Calculated properties

PBE gives trigonal NiCuSbAs (P3m1, trigonal) a DOS near E_F (about ±0.2 eV) of 0.411 states/eV per atom and an average Fermi velocity of 6.538 10⁵ m/s.
PBEsol gives Cd5SeTe4 (I4/mmm) (at 1 GPa) a DOS near E_F (about ±0.2 eV) of 0.423 states/eV per atom.
r2SCAN+rVV10 gives trigonal RuNi (P3m1, trigonal) a DOS near E_F (about ±0.2 eV) of 1.197 states/eV per atom.
PBEsol predicts that In4GaSb5 (R3m) (remark: doubtful) has a DOS near E_F (about ±0.2 eV) of 0.027 states/eV per atom.
rev-vdW-DF2 predicts that orthorhombic PdAsSe (Immm, orthorhombic) (at a pressure of 10 GPa) has a DOS near E_F (about ±0.2 eV) of 0.525 states/eV per atom.
PBE predicts that CsCl-type TiRu has a DOS near E_F (about ±0.2 eV) of 0.274 states/eV per atom, an average Fermi velocity of 6.340 10⁵ m/s, a G_VRH of 107.9 GPa, an E_Hill of 277.8 GPa, a C11 of 416.4 GPa and a C12 of 117.6 GPa.
SCAN gives hexagonal MgCd3 (P-6m2, hexagonal) a DOS near E_F (about ±0.2 eV) of 0.337 states/eV per atom.
LDA predicts that monoclinic Hg4S3Se (C2/m, monoclinic) has a DOS near E_F (about ±0.2 eV) of 0.444 states/eV per atom.
PBEsol predicts that HfTaC2 (R-3m) has a DOS near E_F (about ±0.2 eV) of 0.276 states/eV per atom and an average Fermi velocity of 7.485 10⁵ m/s.
r2SCAN+rVV10 predicts that InB3N3P (P3m1) has a DOS near E_F (about ±0.2 eV) of 0.272 states/eV per atom.
PBE gives tetragonal bismuth (P4/nmm, tetragonal) (at a pressure of 1.5 GPa) a DOS near E_F (about ±0.2 eV) of 0.575 states/eV per atom and an average Fermi velocity of 13.25 10⁵ m/s.
LDA (VWN) predicts that hexagonal InBP2 (P-6m2, hexagonal) (remark: doubtful) has a DOS near E_F (about ±0.2 eV) of 0.197 states/eV per atom.